DFT results

With HISS, we obtain for C on Ga's site near the interface of Al2O3 on cation-terminated In0.5Ga0.5As(001) (2.9 Å into the In0.5Ga0.5As from interface 1, the upper cation-terminated (001) face of In0.5Ga0.5As against Al2O3) (remark: one site in one model; one charge is only metastable; includes a wider rearrangement of the stack; the defect moves or rebonds away from this site; the same calculation in HSE06 missed its lab check) an energy of the +2/+1 transition level relative to the valence-band edge of In0.5Ga0.5As of -0.06 eV, an energy of the +1/0 transition level relative to the valence-band edge of In0.5Ga0.5As of 0.86 eV, an energy of the +1/-1 transition level relative to the valence-band edge of In0.5Ga0.5As of 1.01 eV and an energy of the 0/-1 transition level relative to the valence-band edge of In0.5Ga0.5As of 1.15 eV.